Calculated properties

Q: What does DFT (PBEsol) give for ordered AlTe₀.₅S₀.₅ (Fmmm, no. 69) (at a pressure of 1 GPa)?
A: The D(E) averaged from about 0.2 eV below to about 0.2 eV above E_F is 0.123 states/eV per atom.